DFT results

| Compound | System | Functional | Remark | Bader charge of the Al atom [e] | Total Bader charge of the ligands [e] | Outward displacement of the Al atom [Å] | Length of the Al atom's shortest bond to the surface [Å] | Number of the Al atom's remaining bonds to the surface |
|---|---|---|---|---|---|---|---|---|
| α-AlF3(01-12) with a single AlF3 ad-unit | added Al atom (originally bonded to 5 F) carrying 2 N2H4, 1.92 nm² cell | r2SCAN+rVV10 | a state may be metastable | 2.60 | 0.11 | 0.52 | 1.74 | 2 |